DFT results

r²SCAN on PBEsol geometries predicts that B interstitial at the 1/2⟨110⟩ edge dislocation in aluminum (space group Fm-3m, cubic) (1/2⟨110⟩(111) slip system, dislocation line along ⟨112⟩, one defect every 9.8 Å along the dislocation) (remark: this method missed its lab check) has a defect–dislocation interaction energy, with attraction counted as positive of 0.62 eV. HSE06-D3(BJ)//r²SCAN+rVV10 gives the reaction SiMe3(NMe2) → SiMe3* + NMe2* (dissociative adsorption) on bare a-HfO2 (1.19 nm² supercell) (remark: not checked against measurements; one patch of a glass that a learned potential made) a binding energy of the reactant to the surface (negative if bound) of -1.85 eV, a reaction energy relative to the separated reactants of -2.56 eV and a reaction energy (from the separated reactants to the product, at the best site found) of -2.87 eV. r2SCAN predicts that an O atom (neighbours Ga at 1.91 Å (which has 4 O), Ga at 1.94 Å (4 O), In at 2.27 Å (6 O), In at 2.32 Å (5 O); 3.5 Å from the defect) at an O vacancy (charge +1; the missing O was bonded to 1 In, 1 Ga and 1 Zn; nearest metals Ga at 1.9 Å, Zn at 2.0 Å, In at 2.6 Å, In at 3.1 Å and Ga at 3.4 Å) in amorphous indium gallium zinc oxide with an atomic ratio of In:Ga:Zn = 1:2:1 (remark: not checked against measurements; a learned potential made the glass; this form is never the stable one in HSE06) has a ¹⁷O a_iso of -78.0 MHz, a ¹⁷O HFC tensor principal value of least magnitude of -68.0 MHz, an intermediate-magnitude principal component of the oxygen-17 hyperfine interaction of -68.0 MHz and a ¹⁷O hyperfine tensor eigenvalue of greatest magnitude of -98.0 MHz. r2SCAN gives aluminum-doped R3m InGaZnO4 with a dopant concentration of 1.4×10²¹ cm⁻³ (11.1% of the zinc sites) (crystalline, separate Ga and Zn layers, periodic dopants (q = 0), undoped r2SCAN cell, w/o SOC) (remark: the same calculation in HSE06 missed its lab check) a computed doping-induced band gap change between the host-like band edges of 0.094 eV. transition-state theory on r²SCAN+rVV10 predicts that the reaction Si-O + NH3 → Si-NH2 + H-O of one molecule with one Si-O bond in Si32C16O48H32 supercell representing OSG (SiCOH) with one CH2 bridge per three oxygen bridges (one site chosen for a low-lying TS, d(Si–O) = 1.62 Å, ∠Si–O–Si = 135°, 4 O on the attacked Si, 2 Si on the leaving O) (remark: not checked against measurements; the glass is a bond-switching model; no tunnelling or back reaction) has a log10 prefactor (s⁻¹, incl. ZPE term, 900 °C) of 13.2. transition-state theory on HSE06-D3(BJ)//r²SCAN+rVV10 gives HfCl4 adsorbed on a full inhibitor layer of aniline (bound by aniline + OH* → C6H6N* + H2O; 4.2 per nm²), less one molecule per cell, on Cu2O(100) with 5.6 bridging OH per 100 Å² (model for the native oxide on copper) (1.43 nm² supercell) (remark: not checked against measurements; with estimated vibrations) an Ea(molecular desorption, 250 °C) in the Arrhenius rate law of 1.41 eV, a 150 °C rate constant for desorption as the intact molecule, as log10(k/s⁻¹) of 0.5, a 250 °C rate constant for desorption as the intact molecule, as log10(k/s⁻¹) of 3.7 and a 350 °C rate constant for desorption as the intact molecule, as log10(k/s⁻¹) of 5.8. B2GP-PLYP-D3(BJ)//ωB97X-D3(BJ) gives the gas-phase dissociative electron attachment e⁻ + i-C3F7CN → CF3CF(CF2)CN⁻ (much stretched) + F (parent molecule: heptafluoroisobutyronitrile) (remark: not checked against measurements) a 0 K thermochemical threshold energy of 2.33 eV. PBE0-D3(BJ)//ωB97X-D3(BJ) predicts that the reactant complex of the gas-phase abstraction Ir(EtCp)(cod) + CH3 → Ir(cyclo[CH2CH2CHCHCH2CHCHCH])(EtCp) + CH4 (doublet; cod: 1,5-cyclooctadiene) (remark: not checked against measurements) has a relative enthalpy at 298 K (vs. separated reactants) of -6.6 kJ/mol. rev-vdW-DF2 gives pseudomorphic Zr/Ti(0001) (remark: the same calculation in r2SCAN+rVV10 missed its lab check on wetting; the slab's magnetism may be an artefact; a layer relaxed to another structure in this method) an energy cost per film atom of growing monolayer 1 from strain-free bulk metal (negative when wetting is favoured) of 0.09 eV, an energy per atom to add ML 2, referenced to strain-free bulk metal of 0.15 eV, a Δγ for the first monolayer, bulk-metal reference of 0.19 J m-2, an Eb(1 ML) = (E_slab + N E_atom − EML/slab)/N of 6.27 eV and an energy per film atom to move the first monolayer from on top of the substrate to just below its top layer of 0.26 eV. r2SCAN gives an O atom (neighbours Zn at 2.05 Å (which has 4 O), In at 2.11 Å (4 O), Zn at 2.14 Å (5 O), Zn at 2.14 Å (5 O); 2.36 Å from the defect) at an O vacancy holding one H (charge -1; as H on metal; the missing O was bonded to 3 In and 1 Zn; nearest metals In at 1.7 Å, In at 2.3 Å, In at 2.5 Å, In at 2.5 Å and Zn at 3.5 Å) in amorphous In-Zn mixed oxide with a molar In-to-Zn ratio of 1:1 (remark: not checked against measurements; a learned potential made the glass; it may ionize in a larger cell; metals trap two of the electrons, and in HSE06 such forms are almost never as stable as charge +1; without the cell's charged background, about 0.2 eV higher per unit of positive charge; with the core hole its sign may differ) an O 1s XPS binding energy shift (initial-state approximation) referenced to the mean of all O sites in the defect-free film of -1.04 eV and an O 1s binding energy shift in the initial-state approximation, relative to the same atom without the defect of -0.98 eV. ωB97M-V//ωB97X-D3(BJ) predicts that the gas-phase dissociative electron attachment e⁻ + Ru(C2Me2)(CO)3 → Ru(C2Me2)(CO)2⁻ + CO (C2Me2: 2-butyne) (remark: not checked against measurements) has a 0 K thermochemical threshold energy of 0.05 eV. a collision-limit estimate on ωB97M-V//PBE0-D3(BJ) predicts that the gas-phase reaction Ge(iPrCp)2 → Ge(iPrCp) + iPrCp (remark: not checked against measurements) has an upper bound on log10(k∞/s⁻¹) at 200 °C of -8.1, an upper bound on log10(k∞/s⁻¹) at 300 °C of -2.9 and an upper bound on log10(k∞/s⁻¹) at 400 °C of 0.7. HISS predicts that an As dangling bond (backed by one As, one Ga and one In) with added F near the interface of Al2O3 on As-terminated In0.5Ga0.5As(001) (0.9 Å below the upper Al2O3/As-terminated In0.5Ga0.5As(001) interface (interface 1), in the In0.5Ga0.5As) (remark: one site in one model; the site was built around H, so may be tight; a lower structure may be missing; the passivant doesn't stay bonded at the defect; the defect moves or rebonds away from this site; not checked against measurements) has an energy required to remove the F atom to a free neutral atom at fixed defect charge -1 of 5.24 eV, a binding energy relative to an isolated F atom with the Fermi level at midgap of In0.5Ga0.5As (positive = bound) of 5.24 eV and a binding energy with respect to free atomic fluorine for a Fermi level at the In0.5Ga0.5As conduction-band edge (positive means favourable) of 5.55 eV. r2SCAN gives SnO2:Sb (P42/mnm, 6.25% of the Sn sublattice, [Sb] = 1.7×10²¹ cm⁻³) (regularly spaced neutral dopants, constrained to the pristine r2SCAN cell, no SO coupling) (remark: not checked against measurements) a rigid-band EF − E_CBM of the pure host at equal electron concentration of 1.580 eV and a density of states at the Fermi energy for a rigid-band model of the pristine host with equal electron density of 2.3e+21 per eV per cm³. ωB97M-V/SMD//B3LYP-D4 gives aqueous-phase scission of the silicon–oxygen bond in Si(OH)F2-OSi(OH)3 (a molecular model for SiO2) by the OH⁻ ion (3 extra explicit H2O, [etchant] = 1 M, associative pathway) (remark: this method missed its lab check; the change with temperature is unreliable) a Gibbs energy of activation at 80 °C taken as the largest increase from the reactants or any preceding minimum of 59.3 kJ/mol and a log10 of the per-bond transition state theory rate in s⁻¹ at 80 °C in 1 M etchant of 4.1. r²SCAN+rVV10 predicts that S(ads) on bare Mo(110), atomic adsorption (adsorbate surface density 0.89 × 10¹⁸ m⁻²) (remark: this method missed its lab check) has an energy of adsorption, negative when adsorption is favorable of -6.49 eV.